Simulation summary

RPBE//r2SCAN+rVV10 run on amorphous Si3N4 functionalized with NH2 (4.3/nm²) and NH (4.3/nm²), etch step (*N)SiF3 + HF(g) → *NH + SiF4(g) (HF breaking the last Si-N back bond; once the site has reacted with 2 HF; the site also has a dative bond to *NH2), at the Si that starts bonded to F at 1.61, F at 1.61, F at 1.63, N at 1.73 and N at 2.15 Å, whose 1.73 Å bond breaks, 1.16 nm² cell (remark: not checked against measurements; one patch of a glass that a learned potential made; one site of one small amorphous model; the surface is metastable, as it has a lower form) finished: adsorption energy before reaction (negative if bound) = -0.52 eV
rev-vdW-DF2//r2SCAN+rVV10 run on uncovered monoclinic ZrO2 (001), etch step PF3(g) → F (on 2 Zr) + PF2 (on 1 O and 1 Zr), with the surface's Zr-O parted (PF3 breaking its P-F bond), 1.07 nm² cell (remark: not checked against measurements; the surface is metastable, as it has a lower form) finished: adsorption energy before reaction (negative if bound) = -0.63 eV, reaction energy (from the separated reactants to the product) = -2.75 eV